DFT results

Within MS1, NaLi2BrI2 (space group I4/mmm) (at 1 GPa) is found to have a cell volume per atom of 26.2 Å³/atom.

InGaBAlAs4 (space group Pm) was studied in DFT-HSE06, where its cell volume per atom equals 21.7 Å³/atom.

rhombohedral Li4BaAs2 (space group #166) was studied in DFT-PBEsol, where its cell volume per atom equals 20.1 Å³/atom.

Within DFT-r2SCAN, half-Heusler LiZnAs (space group F-43m) (at 6 GPa) is found to have a cell volume per atom of 15.8 Å³/atom.

Within DFT-PBEsol, SrFeCoSi2 (space group I-4m2) is found to have a cell volume per atom of 16.1 Å³/atom.

hexagonal ScHAt2 (space group #194) was studied in PET-MAD-S 1.6+D3(BJ) (machine-learned potential), where its cell volume per atom equals 25.0 Å³/atom.

Within vdW-DF3-opt2, orthorhombic TaV2C (space group #63) is found to have a cell volume per atom of 11.7 Å³/atom.

cubic CsAt (space group #221) was studied in DFT-PBEsol, where its cell volume per atom equals 49.0 Å³/atom.